We ran r²SCAN+D3(BJ) on monoclinic Sn3ZrTeS7 (Pm, #6) and found that its DOS within ~0.4 eV of EF is 0.109 states/eV per atom.